{"compound": "Li4Y3BiS8", "space_group": "R-3m", "method": "r2SCAN shifted to the HSE06 gap", "refractive index extrapolated to infinite wavelength": 2.46, "optical permittivity ε_opt": 6.03, "n at 589 nm": 2.60, "birefringence in the long-wavelength limit": 0.106, "birefringence (λ = 589 nm)": 0.132, "V_d": 13}
{"compound": "BaBe2AsP", "space_group": "I4mm", "method": "r2SCAN shifted to the HSE06 gap", "refractive index extrapolated to infinite wavelength": 3.17, "optical permittivity ε_opt": 10.0, "n at 589 nm": 3.22, "birefringence in the long-wavelength limit": 0.196, "birefringence (λ = 589 nm)": 0.335, "direct absorption onset at α = 1 μm⁻¹ [eV]": 0.82}